Crystal, Space group, System, Functional, Result
Ni2O3, R-3c, "double counting: following, bands: r2scan, kelvin: 600", "r2SCAN+DMFT at 600 K, paramagnetic, with an assumed rate for phonons", electrical resistivity at 600 K from dynamical mean-field theory 131 micro-ohm cm
Ag2BeSiO4, C2221, -, r2SCAN meta-GGA, mean atomic volume 11.3 Å³/atom
Y2Cu2Ge3, "Cmcm, orthorhombic", -, r2SCAN meta-GGA, magnetic moment per atom 0.00 Bohr magnetons per atom
CdSbO2Br, "Cmcm, orthorhombic", -, r2SCAN meta-GGA, magnetic moment per atom 0.00 Bohr magnetons per atom
TlPd2Se3, "P-3m1, trigonal", -, r2SCAN+rVV10, magnetic moment per atom 0.00 Bohr magnetons per atom
La3Mg2P2S2, R-3m, -, r2SCAN+rVV10, photon-energy span of the optically clear window above the lowest-lying plasmon mode 0.00 eV; hyperbolic bandwidth 0.39 eV; CIELAB chroma C*ab 17; CIE 1976 lightness (L*) 43; CIELAB a* 4; CIELAB yellow-blue coordinate b* -17
CaLaCo2H6, Fm-3m, (221) surface, r2SCAN meta-GGA, work function φ 2.43 eV
Pb2ZrTiO6, P4mm, -, r2SCAN meta-GGA, mean atomic volume 13.8 Å³/atom
Al4GeSiTe2, "I-42m, tetragonal", -, r2SCAN+rVV10, magnetic moment per atom 0.00 Bohr magnetons per atom
SrBi3, "C2/m, monoclinic", -, r2SCAN meta-GGA, ρ 7.99 g cm⁻³; energy relative to the most stable decomposition products 115 meV per atom; D(EF) 0.22 per eV per atom
Ge3Se4, "R-3m, rhombohedral", -, optB86b-vdW, mean atomic volume 22.3 Å³/atom
indium mononitride (100) surface, "Pbam, orthorhombic", -, r2SCAN meta-GGA, ionization potential (IP) 5.31 eV
Nb2Mo2C3, "Pmn2_1, orthorhombic", -, r2SCAN meta-GGA, magnetic moment per atom 0.00 Bohr magnetons per atom
Na2LiTaNb2O6, Cmcm, -, r2SCAN meta-GGA, mean atomic volume 10.4 Å³/atom
TiPtPb, "F-43m, cubic", -, r2SCAN meta-GGA, magnetic moment per atom 0.00 Bohr magnetons per atom
PdPtH, P-6m2, -, r2SCAN+rVV10, mean atomic volume 11.2 Å³/atom
nickel(II) metavanadate, "P2_1/c, monoclinic", -, "r2SCAN+U, with HSE06's ε∞", wavenumber of the highest vibrational mode at the Brillouin zone center with TO–LO splitting 914 cm⁻¹; birefringence in the static limit 2.90
thallium hexachlorostannate, "Fm-3m, cubic", -, r2SCAN meta-GGA, magnetic moment per atom 0.00 Bohr magnetons per atom
Cu4AlSi, "P2_1/m, monoclinic", -, r2SCAN meta-GGA, bulk modulus 152 GPa
cobalt digermanide, "Fm-3m, cubic", spin-orbit: if heavy, linear response in r2SCAN, electron-phonon coupling constant λ 0.56
magnesium polonide, "F-43m, cubic", -, r2SCAN+rVV10, E_f -0.73 eV per atom
SrCoAl4, "Pmma, orthorhombic", -, r2SCAN meta-GGA, magnetic moment per atom 0.00 Bohr magnetons per atom
ordered W0.5Mo0.5Se2, "Pmma, orthorhombic", -, DD-RSH-CAM with spin-orbit coupling, calculated DD-RSH-CAM minimum direct gap minus fundamental gap 0.13 eV
Cu8ZnCoTa6O24, "R3, rhombohedral", -, r2SCAN+U, mean atomic volume 10.8 Å³/atom